Calculated properties

zirconium(III) nitride (ZrN) (Fm-3m, No. 225), Sc substituting for Zr by optB86b-vdW on r²SCAN geometries (remark: not checked against measurements) => solution energy of Sc relative to bulk Sc and bulk Zr -0.58 eV
dinickel silicide (Ni2Si) (Pnma, No. 62), V_Si–P complex, P coordinated by 9 Ni, vacancy formation energy included, P from PH3 releasing H2, removed Si referenced to elemental Si by r²SCAN (remark: not checked against measurements) => solution energy without ZPE correction 0.40 eV, zero-point-corrected energy of solution ΔE_sol 0.22 eV
NiSi (Pnma), I trapped at a vacancy of Si, I next to 6 Ni and 3 Si, including the vacancy's formation, I taken from HI with release of H2, removed Si referred to the pure element by PBEsol on rescaled r²SCAN geometries (remark: not checked against measurements) => solution energy without ZPE correction 3.85 eV, ΔE_sol (with r2SCAN ZPE correction) 3.88 eV
zirconium disilicide (ZrSi2) (Cmcm, No. 63), Ru interstitial by r²SCAN (remark: not checked against measurements) => heat of solution of Ru from bulk ruthenium -1.02 eV
an extra Y atom in amorphous Ru50Ti50, relaxed from the largest voids, mean over sites by PBEsol on r²SCAN geometries (remark: not checked against measurements; a learned potential made the glass; the glass settled further at some sites) => incorporation energy with respect to bulk Y 0.20 eV, saddle-point energy of the lowest-barrier hop relative to bulk Y 1.87 eV
an extra Be atom in porous organosilicate glass (SiCOH) with two methyl groups to three Si, charge +2, Fermi level at mid-gap, mean over cells' lowest sites by r²SCAN+rVV10 on r²SCAN geometries (remark: not checked against measurements; the glass is a bond-switching model) => incorporation energy with respect to bulk Be 1.86 eV, E_sol vs. isolated Be atom -2.02 eV
TaTiN2 (I4_1/amd, No. 141), V_Ta–F complex, neighbours of F: 6 N, 2 Ta, 1 Ti, one host Ti hopped from its site into a site of Ta, vacancy creation counted, F from F2 gas, removed Ta to the pure element by r²SCAN (remark: not checked against measurements; the real crystal is probably full of vacancies, unlike this ideal one) => solution energy without ZPE correction -1.20 eV, zero-point-corrected energy of solution ΔE_sol -1.15 eV
tungsten hemicarbide (W2C) (P-31m, No. 162), Sc substituting for W, chemical-potential range limited by precipitation of the pure elements or by vacancies forming spontaneously, without other compounds as competing phases by PBEsol on r²SCAN geometries (remark: not checked against measurements) => Sc impurity formation energy in the W-rich limit, referenced to bulk Sc -1.48 eV, Sc impurity formation energy in the C-rich limit, referenced to bulk Sc -1.58 eV
hafnium(III) nitride (HfN) (Fm-3m, No. 225), Nb interstitial by RPBE on r²SCAN geometries (remark: not checked against measurements) => heat of solution of Nb from bulk niobium 10.61 eV
trinickel silicide (Ni3Si) (Pm-3m, No. 221), Al substituting for Si, chemical-potential range limited by precipitation of the pure elements or by vacancies forming spontaneously, without other compounds as competing phases by RPBE on r²SCAN geometries (remark: not checked against measurements) => Al impurity formation energy in the Ni-rich limit, referenced to bulk Al -1.71 eV, Al impurity formation energy in the Si-rich limit, referenced to bulk Al 0.00 eV
rhodium aluminide (RhAl) (Pm-3m, No. 221), V_Al–He complex, He with 8 Rh and 6 Al neighbors, including vacancy formation, chemical potentials from gaseous He and pure Al by PBEsol on rescaled r²SCAN geometries (remark: not checked against measurements) => solution energy without ZPE correction 3.76 eV, ΔE_sol (with r2SCAN ZPE correction) 3.85 eV
Ti2AlN (P63/mmc), Ca on Ti's site by optB86b-vdW on r²SCAN geometries (remark: not checked against measurements) => solution energy of Ca relative to bulk Ca and bulk Ti 2.43 eV
elemental tantalum (Ta) (Im-3m, No. 229), He interstitial, lowest-energy site, He coordinated by 4 Ta, relative to He gas by r²SCAN+rVV10 on rescaled r²SCAN geometries (remark: not checked against measurements) => solution energy without ZPE correction 3.36 eV, ΔE_sol (with r2SCAN ZPE correction) 3.46 eV
niobium subnitride (Nb2N) (P-31m, No. 162), V_N–O complex, minimum-energy N site, O bound to 6 Nb, vacancy formation energy included, O precursor H2O liberating H2, N referenced to the pure element by r²SCAN+rVV10 on rescaled r²SCAN geometries (remark: not checked against measurements) => solution energy without ZPE correction 1.75 eV, ΔE_sol (with r2SCAN ZPE correction) 1.53 eV
an extra Ag atom in amorphous Si3N4, charge +1, Fermi level at mid-gap, mean over cells' lowest sites by r²SCAN+rVV10 on r²SCAN geometries (remark: not checked against measurements; a learned potential made the glass; the guest binds to a flaw of the glass in some cells) => incorporation energy with respect to bulk Ag 1.44 eV, E_sol vs. isolated Ag atom -1.73 eV
titanium diboride (TiB2) (P6/mmm, No. 191), Zn substituting for B, chemical-potential range limited by precipitation of the pure elements or by vacancies forming spontaneously, without other compounds as competing phases by RPBE on r²SCAN geometries (remark: not checked against measurements; may not be converged with the cell's size) => Zn impurity formation energy in the Ti-rich limit, referenced to bulk Zn 2.60 eV, Zn impurity formation energy in the B-rich limit, referenced to bulk Zn 4.16 eV